Simulation summary

Formula & Case & Method & Remark & Energy of the proposed path's top relative to the gas-phase reactant [eV] \\
\hline
the reaction MoF6* → MoF5* + F* on Mo(110) precovered with 10.7 H per nm² & 1.12 nm² cell & optB88-vdW//rev-vdW-DF2 & the same calculation in rev-vdW-DF2 missed its lab check on clean surfaces' barriers; the barrier may be too low, as DFT didn't follow the whole path; no saddle was found on the path & -2.32 \\